DFT results

Crystal, Case, Method, Remark, "Core-level O 1s binding energy (from the vacuum level of the adsorbate-free surface, calibrated to one measured line) [eV]", Core-level O 1s binding-energy shift (relative to the substrate's own line) [eV]
α-quartz SiO2(0001) with 9.7 geminal silanols per nm², "surface O atom (bonded to H, and to C of the adsorbate; donating an H bond to O; 1.0 Å above the adsorbate-free surface's top heavy atom) beside reacted HCHO (turned into CH3O2 (with OH from the slab, on Si)), coverage 0.70 per nm²", PBEsol ΔSCF on r2SCAN+rVV10 geometries, "its lab check passed, but had no case like this; other products may be lower", 538.48, 0.50